compound, space group, theory, result
Ta3TiCa4N8, "R-3m, #166", DFT-r2SCAN, unscreened Drude plasma energy 4.79 eV; minimum unscreened plasma energy over polarizations 3.95 eV; lowest plasmon energy ħω_pl 1.71 eV; photon-energy span of the clear window above the plasmon 0.00 eV; absorptance averaged over the solar spectrum in the opaque limit 56 %; visible transmittance T_vis at a film thickness of 10 nm 65 %
VTe4O12, "P1, #1", DFT-r2SCAN, net magnetization 0.00 Bohr magnetons per atom